First-principles data

B2GP-PLYP-D3(BJ)//ωB97X-D3(BJ) gives the gas-phase dissociative ionization e⁻ + ZnH(NMe2) → Zn(NMe2) + H⁺ + 2 e⁻ (remark: not checked against measurements) a thermochemical threshold energy at 0 K of 16.97 eV.
PBE0-D3(BJ)//ωB97X-D3(BJ) predicts that the gas-phase dissociative ionization e⁻ + CH3CF3 → CF3CH2 + H⁺ + 2 e⁻ (parent molecule: 1,1,1-trifluoroethane) has a thermochemical threshold energy at 0 K of 17.98 eV.
PBE0-D3(BJ)//ωB97X-D3(BJ) predicts that the gas-phase DEA channel AcOH + e⁻ → HOCO⁻ + CH3 (parent molecule: acetic acid) (remark: not checked against measurements) has a thermochemical threshold energy at 0 K of 2.71 eV.
CCSD(T)//ωB97X-D3(BJ) gives O-atom loss on electron ionization of gaseous PdOCl (products: PdCl⁺ + O + 2 e⁻) (remark: not checked against measurements) a thermochemical threshold energy at 0 K of 12.35 eV.
CCSD(T)//ωB97X-D3(BJ) gives the WOBr3 + Br⁺ + 2e⁻ channel in the electron ionization of gas-phase WOBr4 (remark: not checked against measurements; some of this molecule's thresholds have a large triples correction) a thermochemical threshold energy at 0 K of 13.73 eV.
ωB97M-V//ωB97X-D3(BJ) gives the gas-phase ion-pair formation e⁻ + InEt2Cl → InEtCl⁻ + C2H5⁺ + e⁻ (remark: not checked against measurements) a thermochemical threshold energy at 0 K of 8.36 eV.
ωB97M-V//ωB97X-D3(BJ) gives the gas-phase ion-pair formation e⁻ + AlF3(py) → AlF2(py)⁺ + F⁻ + e⁻ (py: pyridine) (remark: not checked against measurements) a thermochemical threshold energy at 0 K of 9.31 eV.
B2GP-PLYP-D3(BJ)//ωB97X-D3(BJ) predicts that the gas-phase ion-pair formation e⁻ + MoMe(CO)2 → MoMe(CO)⁻ + CO⁺ + e⁻ (remark: not checked against measurements; a ground state's spin is unsure) has a thermochemical threshold energy at 0 K of 15.29 eV.
ωB97M-V//ωB97X-D3(BJ) gives gas-phase H2O⁺ formation via e⁻ + AlCl2(OH2) → AlCl2 + H2O⁺ + 2e⁻ (remark: not checked against measurements) a thermochemical threshold energy at 0 K of 13.27 eV.
PBE0-D3(BJ)//ωB97X-D3(BJ) gives the gas-phase dissociative ionization e⁻ + Zr(NEtMe)4 → Zr(NEtMe)3⁺ (rearranged) + NEtMe + 2 e⁻ (remark: not checked against measurements) a thermochemical threshold energy at 0 K of 8.38 eV.
CCSD(T)//ωB97X-D3(BJ) predicts that the gas-phase dissociative ionization e⁻ + GeMe3(SiH3) → GeMe3⁺ + SiH3 + 2 e⁻ (remark: not checked against measurements) has a thermochemical threshold energy at 0 K of 9.51 eV.
CCSD(T)//ωB97X-D3(BJ) gives the I⁻ + SnOI⁺ (rearranged) ion-pair channel of gas-phase SnOI2 under electron impact (remark: not checked against measurements) a thermochemical threshold energy at 0 K of 6.45 eV.
B2GP-PLYP-D3(BJ)//ωB97X-D3(BJ) gives the gas-phase dissociative electron attachment e⁻ + GeH3(NEtMe) → GeH3 + NEtMe⁻ (remark: not checked against measurements) a thermochemical threshold energy at 0 K of 2.46 eV.
B2GP-PLYP-D3(BJ)//ωB97X-D3(BJ) predicts that the gas-phase DEA reaction CrO2F2 + e⁻ → CrOF2 + O⁻ (remark: not checked against measurements; the double hybrid and the other functionals disagree; spin-contaminated) has a thermochemical threshold energy at 0 K of 4.67 eV.
B2GP-PLYP-D3(BJ)//ωB97X-D3(BJ) predicts that the gas-phase dissociative ionization e⁻ + In(C5Me5) → In + C5Me5⁺ + 2 e⁻ (remark: not checked against measurements) has a thermochemical threshold energy at 0 K of 9.80 eV.
ωB97M-V//ωB97X-D3(BJ) predicts that the gas-phase dissociative ionization e⁻ + Ni(CO)3(PH3) → Ni(CO)3⁺ + PH3 + 2 e⁻ (remark: not checked against measurements; far from the other functionals; the double hybrid and the other functionals disagree) has a thermochemical threshold energy at 0 K of 8.42 eV.